Simulation summary

| Formula | Case | Method | Remark | Result |
|---|---|---|---|---|
| H(ads) on Mo(110) with an existing CH3 coverage of 5.3 nm⁻² | 1.12 nm² cell | r2SCAN+rVV10//rev-vdW-DF2 | the same calculation in rev-vdW-DF2 missed its lab check on clean surfaces | formation energy with H2(g) as the reference state -0.74 eV; adsorption energy difference from the bare surface (positive if weaker) 0.07 eV |
| CH2C(O)CHC(CH)O adsorbed on Rh(111) precovered with 4.0 N per nm² | 1.01 nm² cell | RPBE//rev-vdW-DF2 | the same calculation in rev-vdW-DF2 missed its lab check on clean surfaces | formation energy w.r.t. CH4(g) + H2O(g) + H2(g) 8.49 eV; adsorption energy difference from the bare surface (positive if weaker) 0.61 eV |